DFT results

crystal; space group; system; theory; remark; formation energy [eV per atom]
YTaMo3W; #160; -; MACE-MPA-0 (machine-learned potential); -; 0.09
Sc4Sb4SeS5Te6; -; free-standing 2D crystal; DFT (PBE); doubtful: it includes the strain energy of another functional's geometry; -0.80
Y3Cu2; P63/m; -; MACE-MPA-0 (machine-learned potential); -; -0.12
NiAg3; #123; -; DFT (PBEsol); -; 0.14
3R-tungsten disulphide; #160; free-standing 2D crystal, 1-layer slab; MACE-MPA-0+D3(BJ) (machine-learned potential); -; -0.86
lanthanum lutetium oxide; #11; -; DFT (PBEsol); doubtful: it includes the strain energy of another functional's geometry; -3.47
GaAlB2N4; Cm; -; DFT (PBE); doubtful: it includes the strain energy of another functional's geometry; -0.63
CoCu; #166; -; PET-OMat-S (machine-learned potential); -; 0.14